Calculated properties

Crystal, Case, Theory, Remark, Change in adsorption energy from the clean surface (positive if weaker) [eV]
Ni(CH2CHCH2)Cp adsorbed on Ni/Si-terminated NiSi(111) precovered with 1.7 CH2CHCH2 per nm², slab cell with a surface area of 1.16 nm², optB88-vdW//rev-vdW-DF2, the same calculation in rev-vdW-DF2 missed its lab check on clean surfaces; it binds differently on the clean surface, 0.03
"Al(C2H5)3 adsorbed on (110)-oriented, Al/Ir-terminated IrAl after prior adsorption of 6.8 Cl atoms per nm²", slab cell with a surface area of 1.02 nm², optB88-vdW//rev-vdW-DF2, the same calculation in rev-vdW-DF2 missed its lab check on clean surfaces; an adsorbed state may be short-lived; it may split as it lands; a bond is so stretched that an adsorbate may be little more than its pieces; it binds differently on the clean surface, 0.57
(CH3)3CNH2/Ru(0001) precovered with tmm at a density of 2.9 nm⁻², "1.02 nm² cell, tmm: trimethylenemethane", r2SCAN+rVV10//rev-vdW-DF2, the same calculation in rev-vdW-DF2 missed its lab check on clean surfaces; it binds differently on the clean surface, 1.21
"TaBr5 on C2H5-covered, Al-terminated Al3Ta(110) (C2H5 coverage 5.0 nm⁻²)", slab cell with a surface area of 1.4 nm², rev-vdW-DF2, this method missed its lab check on clean surfaces; it binds differently on the clean surface, 1.84
SiH2I2 on the Ni-terminated (100) surface of δ-Ni2Si (axes b < a < c) bearing 5.7 CO species per nm², slab cell with a surface area of 1.05 nm², r2SCAN+rVV10//rev-vdW-DF2, "the same calculation in rev-vdW-DF2 missed its lab check on clean surfaces; the layer rearranges into a higher form than its reference, and a lower one may exist; it may split as it lands; an adsorbate has partly split; an adsorbed state may be short-lived", 0.94
CoCl2 adsorbed on Al/Co-terminated CoAl(110) precovered with 6.6 H per nm², 0.91 nm² cell, RPBE//rev-vdW-DF2, the same calculation in rev-vdW-DF2 missed its lab check on clean surfaces; it may split as it lands, 0.12
"Al(CH3)2Cl* on acac-precovered NiAl(110) (mixed Al–Ni termination, 2.4 acac ligands/nm²)", "1.64 nm² cell, acac: acetylacetonate", rev-vdW-DF2, this method missed its lab check on clean surfaces; the clean surface's cell may differ in width, 0.07
O2 on Ir(111) precovered with C5HF6O2 (hfac) at 1.9 per nm², "1.61 nm² cell, hfac: hexafluoroacetylacetonate", optB88-vdW//rev-vdW-DF2, the same calculation in rev-vdW-DF2 missed its lab check on clean surfaces; the clean surface's cell may differ in width, 0.19
N2H4(ad) on a Mo(321) slab preloaded with 1.8 acac ligands per nm², "1.67 nm² cell, acac: acetylacetonate", r2SCAN+rVV10//rev-vdW-DF2, the same calculation in rev-vdW-DF2 missed its lab check on clean surfaces; the layer has a lower arrangement that the search missed; the clean surface's cell may differ in width, 0.14
SiH3N(CH3)2 coadsorbed with a pre-existing C6H6 adlayer (1.7 per nm²) on Si-terminated C54-TiSi2(111), slab cell with a surface area of 1.82 nm², rev-vdW-DF2, this method missed its lab check on clean surfaces; an adsorbed state may be short-lived; the clean surface's cell may differ in width, -0.02
MoF6(ads) on Si-terminated t-MoSi2(112) (F precoverage = 14.5 nm⁻²), slab cell with a surface area of 1.24 nm², r2SCAN+rVV10//rev-vdW-DF2, the same calculation in rev-vdW-DF2 missed its lab check on clean surfaces; the surface itself rearranges; the layer rearranges into a lower form than its reference; it may split as it lands; a ligand has nearly left the adsorbed molecule; the layer has a lower arrangement that the search missed; may include a further rebuilding of the surface, 2.33
C2H5(ad) on a Rh(111) slab preloaded with 1.9 acac ligands per nm², "1.57 nm² cell, acac: acetylacetonate", r2SCAN+rVV10//rev-vdW-DF2, the same calculation in rev-vdW-DF2 missed its lab check on clean surfaces; the slab's lower magnetic state isn't used; the clean surface's cell may differ in width, -0.05